Simulation summary

Pb6SnSTe6 [R3m] / DFT-r2SCAN / formation energy: -0.49 eV per atom
Rh<sub>2</sub>CoPb [I4/mmm] / optB86b-vdW / magnetic moment per atom: 0.53 Bohr magnetons per atom
Rb<sub>2</sub>GeCl<sub>4</sub> [C2/m] / DFT-PBEsol / volume per atom: 28.5 A^3/atom
BiOI, isolated sheet, isotropic in-plane strain of +1.5% / rSCAN / EA: 5.01 eV